MACE-MPA-0 (machine-learned potential) predicts that BaFe2S4 in I4/m has an average volume per atom of 20.7 Å³/atom.

DFT-PBE predicts that Li4H3O3Cl in P21/m has an average volume per atom of 11.4 Å³/atom.